amorphous In-Zn-O with In:Zn = 1:1, O atom (bonded to 3 In; 3.71 Å from the defect) at interstitial H (charge -1; as a hydroxyl; nearest metals Zn at 2.6 Å, Zn at 2.6 Å, In at 2.7 Å, In at 2.7 Å and Zn at 3.0 Å) / HSE06 on r2SCAN geometries (remark: such values missed their lab check; a learned potential made the glass; it may ionize in a larger cell; metals trap two of the electrons, and in HSE06 such forms are almost never as stable as charge +1; includes a lasting rearrangement of the glass) / ¹⁷O quadrupolar coupling constant C_Q: 4.99 MHz
decomposition of CHCCHCC* to CCCHCC* + H* over Al/Co-terminated CoAl(110) in the presence of preadsorbed atomic oxygen (4.4 atoms/nm²), cell cross-section 0.91 nm^2 / harmonic transition-state theory on r2SCAN+rVV10//rev-vdW-DF2 (remark: the same calculation in rev-vdW-DF2 missed its lab check on clean surfaces' barriers; the energy of spin polarization is rev-vdW-DF2's; the layer rearranges into a lower form than its reference; counts from the reactant's rearranged layer; the slab's lower magnetic state isn't used) / log₁₀ of the forward rate constant k_f (s⁻¹) at 200 °C: 7.8 / log₁₀ of the forward rate constant k_f (s⁻¹) at 300 °C: 8.8 / log₁₀ of the forward rate constant k_f (s⁻¹) at 400 °C: 9.5
AlAs in F-43m, interstitial H at the As core of the 90° Shockley partial, Burgers vector 1/6⟨112⟩, line along ⟨110⟩, glide plane (111), core structure: glide set, with the double-period reconstruction, one defect per 16.1 Å of line / DFT-r2SCAN (remark: this method missed its lab check in Si; includes the potential of a charged line, which depends on the cell) / segregation energy to the dislocation with E_F at VBM + 0.78 eV, sign chosen so that positive means attraction: 1.26 eV / segregation energy to the dislocation with E_F at VBM + 1.18 eV, sign chosen so that positive means attraction: 1.50 eV
the gas-phase protolysis Rh(CH2CHCH2)(CO)2 + CH3C(O)OH → Rh(CH3C(O)O)(CO)2 + CH3CHCH2 / ωB97M-V//ωB97X-D3(BJ) / ratio of the Eckart tunneling-corrected to the uncorrected rate constant for the highest TS at 100 °C: 6 / ratio of the Eckart tunneling-corrected to the uncorrected rate constant for the highest TS at 200 °C: 2.8 / ratio of the Eckart tunneling-corrected to the uncorrected rate constant for the highest TS at 300 °C: 2 / ratio of the Eckart tunneling-corrected to the uncorrected rate constant for the highest TS at 400 °C: 1.6
c-In2O3, Bi_{In} defect, In(C2) site, q = +2, without phonon-carrier scattering, n_def = 1e20 cm⁻³ / HSE06 (partly with r2SCAN force constants) + T-matrix and Boltzmann transport (remark: the same calculation in r2SCAN missed its lab check on dopants that give free carriers) / κ_lat at room temperature with the defects modeled as pure mass disorder: 11.8 W/m-K
unsupported (011) nanosheet comprising 8 cationic layers of orthorhombic Pca21-HfO2, polar axis ∥ c, biaxial strain ε = -1.5%, 1 × (OH⁻ on the +P face, H⁺ on the −P face) added per 36 Å² surface cell / r2SCAN+rVV10 (remark: not checked against measurements; the bare film is only metastable; sensitive to the arrangement of H) / ΔIP vs. bare film (bulk VBM reference, mean of both surfaces): 0.10 eV
Si2N2O in #36, Ni_{Si} defect, charge 0, spin 2, about C1 symmetry, nucleus: Si with 1 O at 1.61 Å and 3 N at 1.71 to 1.75 Å, 3.09 Å from the atom with the most spin / r2SCAN on HSE06 geometries / atomic spin population (Voronoi partitioning): 0.004 electrons
dissociation of adsorbed CH3CH(CH3)OH into adsorbed CH3CH(CH3)O and H on C6H6-precovered Mo(110) (1.7 C6H6 per nm²), cell cross-section 1.75 nm^2 / r2SCAN+rVV10//rev-vdW-DF2 (remark: the same calculation in rev-vdW-DF2 missed its lab check on clean surfaces' barriers; the clean surface's cell may differ in width) / coverage-induced shift of the transition-state energy from its clean-surface value, both relative to the gas phase: 0.10 eV
gas-phase dissociation Co(CO)(NO)(NMe3) → Co(NO)(NMe3) + CO / r2SCAN-D4//ωB97X-D3(BJ) (remark: not checked against measurements) / D_0: 2.01 eV
reaction Ru(dmpd)2* → Ru(CH3C(CH)CHC(CH2)CH3)(dmpd)* + H* on Ru(0001) precovered with 7.5 O per nm², 1.59 nm² cell, dmpd: 2,4-dimethylpentadienyl / rev-vdW-DF2 / breaking C-H bond distance at the TS: 1.55 Å / magnitude of the TS imaginary frequency with the slab atoms held fixed: 582 cm^-1 / net atomic Bader charges summed over the adsorbate in the transition state: 0.24 e / ZPVE correction to the forward barrier height: -0.27 eV
the first intermediate in the aqueous cleavage of the Si-B bond of SiF3-BH3⁻ (a cluster model of boron-doped silicon) by HF, 3 further explicit waters, etchant at 1 mol/L, associative path; at this point: adduct / B3LYP-D4/C-PCM / d(Si–B) for the bond to the leaving group: 1.995 Å
otherwise clean Si(001)-2×1, reaction F* + H* → HF(g) (recombinative desorption) at neighbouring atoms of two dimers in one row (Si-F and Ge-H), 2.36 nm² cell / RPBE//r2SCAN+rVV10 (remark: not checked against measurements; the reference surface relaxed to a lower form) / ΔE_rxn (to separated products): 1.76 eV / reaction energy with the products still adsorbed: 1.93 eV / energy required to desorb the gaseous product: -0.17 eV
the reaction CH3N* → CH3* + N* on Sc/Si-terminated ScSi(010) (axes c < a < b) / rev-vdW-DF2 (remark: this method missed its lab check) / E_a from the adsorbed reactant: 1.49 eV
bond cleavage in SiH3N(CH3)2* giving SiH2N(CH3)2* + H* on Si-terminated C54-TiSi2(111) after preadsorption of 13.2 F atoms nm⁻², cell cross-section 1.36 nm^2 / harmonic transition-state theory on r2SCAN+rVV10//rev-vdW-DF2 (remark: the same calculation in rev-vdW-DF2 missed its lab check on clean surfaces' barriers; the surface itself rearranges; the layer rearranges into a lower form than its reference; it may split as it lands; the layer has a lower arrangement that the search missed; the barrier may be too high, as the path starts above the reactants' lowest state; counts from the reactant's rearranged layer; the top may be too high, as its layer is in a higher form than the reactant's; the search may have missed a lower arrangement of the layer; may include a further rebuilding of the surface; the layer is metastable; may be too fast, as any rise to the separated fragments isn't counted) / log₁₀ of the forward rate constant k_f (s⁻¹) at 200 °C: 0.5 / log₁₀ of the forward rate constant k_f (s⁻¹) at 300 °C: 2.9 / log₁₀ of the forward rate constant k_f (s⁻¹) at 400 °C: 4.6
α-quartz SiO2(10-10) surface with vicinal silanols at 7.6 per square nanometre, Ga atom (bonded to 3 C, and to O of the surface) of intact adsorbed GaMe3, coverage = 0.76/nm2 / r2SCAN ΔSCF on r2SCAN+rVV10 geometries (remark: not checked against measurements) / Ga 2p3/2 binding energy shift relative to Ga bonded to 3 C in gas-phase trimethylgallium: -1.12 eV / ΔBE_initial(Ga 2p3/2) vs. Ga bonded to 3 C in gas-phase GaMe3: -0.36 eV / screening part of the Ga 2p3/2 shift with respect to Ga bonded to 3 C in gaseous trimethylgallium: -0.76 eV
gaseous Rh(hfac)(CO), name: carbonyl(hexafluoroacetylacetonato)rhodium / G0W0@ωB97X-D3(BJ)//ωB97X-D3(BJ) (remark: not checked against measurements) / ionisation energy of occupied level 7, counted from the highest, degenerate levels grouped: 12.7 eV / ionisation energy of occupied level 8, counted from the highest, degenerate levels grouped: 14.5 eV / ionisation energy of occupied level 9, counted from the highest, degenerate levels grouped: 15.0 eV / ionisation energy of occupied level 10, counted from the highest, degenerate levels grouped: 15.1 eV / ionisation energy of occupied level 11, counted from the highest, degenerate levels grouped: 15.5 eV / ionisation energy of occupied level 12, counted from the highest, degenerate levels grouped: 15.6 eV
Ta atom occupying an Zr site in amorphous Cu50Zr50, sample mean, one value per site / DFT-r2SCAN (remark: not checked against measurements; a learned potential made the glass; only 1 site gave a value) / substitution energy relative to bulk Ta and bulk Zr: 0.71 eV
diamond-cubic Ge, V_{Ge}-C_{Ge} pair, at the measured lattice, charge -3, spin 1/2, about Cs symmetry, nucleus: Ge with 3 Ge at 2.50 to 2.51 Å, 4.12 Å from the atom with the most spin, mean of 2 alike / DD-PBE0 on HSE06 geometries / atomic spin population (Voronoi partitioning): 0.012 electrons
adsorbed AlH3 on Pt(111) / RPBE//rev-vdW-DF2 (remark: the same calculation in rev-vdW-DF2 missed its lab check) / binding energy to the surface (negative if bound): -2.71 eV / formation energy relative to Al(s) and H2(g): -1.41 eV
adsorbate-free GaN(10-10), ordered monolayer of the thiol C12H10S (R-SH → RS* + H*, R = biphenyl-4-yl, H* on a surface anion), Γ = 2.43 molecules nm⁻², 2/cell / optB88-vdW on rev-vdW-DF2 geometries (remark: this kind of calculation missed its lab check; such changes were mostly too negative) / ΔWF upon coating (vacuum-level offset, band bending not included): -0.76 eV
the reactant complex of the gas-phase abstraction Ru(C2H5)Cp(CO)2 + Cl → Ru(CH3CH)Cp(CO)2 + HCl, doublet / r2SCAN-D4//ωB97X-D3(BJ) (remark: not checked against measurements) / enthalpy change from the free reactants at 298 K: -105.2 kJ mol⁻¹
wurtzite AlN in P63mc, Ni on Al's site, charge 0, spin 3/2, about C3v symmetry, nucleus: Al with 4 N at 1.88 to 1.90 Å, 3.08 Å from the atom with the most spin, mean of 3 alike / PBEsol on HSE06 geometries (remark: the isotropic part lacks core polarization) / isotropic hyperfine parameter a for ²⁷Al: 0.68 MHz / ²⁷Al anisotropic hyperfine constant b (A∥ = a + 2b): 0.68 MHz
parallel-stacked CdI2-type ZnBr2-on-ZrSe2 bilayer, AbC BcA, sites labeled bottom to top, uppercase for anions and lowercase for cations, strained to the same lattice parameter / HSE06-D3(BJ) on r2SCAN+rVV10 geometries (remark: not checked against measurements; sensitive to the layer spacing, which this method didn't relax) / ΔE relative to AbC AbC stacking: 16.09 meV per unit cell
shorted metal-ferroelectric-metal structure of Pca2_1 Hf0.5Zr0.5O2(001) with Mo(110) as top and bottom electrodes, 8 cation planes thick, ordered alloy, bcc Mo strained to fit the film, abrupt single-domain model, polarization counted from cubic fluorite, with Ti in place of the metal of the electrode's first plane at its top interface, polarized toward the top interface, planes counted from the interface that the polarization points away from / r2SCAN+rVV10 (remark: not checked against measurements) / Fermi-level density of states of cation layer 7: 0.062 per eV per cation / Fermi-level density of states of cation layer 8: 0.29 per eV per cation
alpha-Al2O3, Cu_{i}-Ga_{Al} pair, charge 0, spin 1/2, about C3 symmetry, nucleus: O with 4 Al at 1.81 to 1.99 Å, 4.33 Å from the atom with the most spin, mean of 3 alike / DD-PBE0 on HSE06 geometries (remark: this charge is never the stable one) / ¹⁷O isotropic hyperfine coupling constant: -6.37 MHz / anisotropic part b of the ¹⁷O hyperfine interaction (A∥ = a_iso + 2b): -0.70 MHz / atomic spin population (Voronoi partitioning): 0.004 electrons
diamond cubic Si in Fd-3m, S on Si's site next to Zn on Si's site, charge +1, spin 1/2, about Cs symmetry, nucleus: Si with 4 Si at 2.35 to 2.36 Å, 3.81 Å from the atom with the most spin, mean of 2 alike, the lower in isotropic coupling's size of 2 such / DD-PBE0 on HSE06 geometries (remark: probably depends on the cell's size) / atomic spin population (Voronoi partitioning): 0.014 electrons
Si-N bond breaking by aqueous N(CH3)4⁺/OH⁻ etchant in the Si nitride model cluster Si(NHSiH3)2(NH2)-NH2, explicit solvation by 3 extra waters, 1 molar etchant in preassociated form, associative channel / r2SCAN-D4/SMD//B3LYP-D4 (remark: this method missed its lab check; the change with temperature is unreliable; ωB97M-V's Si-N barriers are far below those from measured etch rates) / log10 of the pseudo-first-order Eyring rate constant per bond in s⁻¹ at 80 °C and 1 mol/L preassociated etchant: 3.7
amorphous Ga-Zn-O with Ga:Zn = 5:1, O atom (bonded to 3 Ga; 3.74 Å from the defect) at interstitial H (charge -1; as H on metal; nearest metals Ga at 1.5 Å, Zn at 2.0 Å, Ga at 3.0 Å, Ga at 3.3 Å and Ga at 3.3 Å) / DFT-r2SCAN (remark: not checked against measurements; a learned potential made the glass; usually not the lowest form at this charge; includes a lasting rearrangement of the glass; without the cell's charged background, about 0.2 eV higher per unit of positive charge; with the core hole its sign may differ) / initial-state O 1s core-level binding energy shift relative to the O average in the defect-free film: -0.12 eV / change in the atom's initial-state O 1s binding energy on introducing the defect: -0.04 eV
amorphous In-Ga-O with In:Ga = 1:1, Ga atom (bonded to 5 O; to 4 O without the defect; 2.28 Å from the defect) at an O vacancy (charge +2; the missing O was bonded to 1 In and 2 Ga; nearest metals Ga at 1.8 Å, Ga at 2.3 Å, In at 2.5 Å, In at 3.1 Å and In at 3.4 Å) / DFT-r2SCAN (remark: such values missed their lab check; a learned potential made the glass) / ⁷¹Ga quadrupolar coupling constant C_Q: -19.2 MHz / EFG asymmetry parameter η: 0.67
4H-SiC, N_{C}-C_{Si} pair, most stable geometry for each charge state / DD-r2SCAN (remark: not checked against measurements) / lowest principal value of the elastic dipole tensor for q = +1, E_F = E_VBM (positive = expansive): -23.2 eV / intermediate principal component of the defect elastic dipole in charge state +1, Fermi energy at the valence-band maximum, positive for a defect that expands the host: -16.8 eV / maximum eigenvalue of the elastic dipole tensor P_ij for q = +1 and E_F = E_VBM (positive = expansive): 2.2 eV
isolated hydrogen atom adsorbed on pristine monoclinic ZrO2(-111) / r2SCAN+rVV10 (remark: not checked against measurements; may depend on the cell and k-mesh) / energy change on adsorbing an isolated atom on the surface (negative if bound): -1.308 eV
fluorinated bixbyite Y2O3(111), with 3.1 bridging F per nm², reacted hexafluoroacetylacetone (enol) (split into C5HF6O2 (on Y) and H (on O)), coverage 0.52 per nm² / r2SCAN on r2SCAN+rVV10 geometries (remark: other products may be lower) / vacuum level (VL) shift due to the adsorbate, referenced to the adsorbate-free surface: 0.12 eV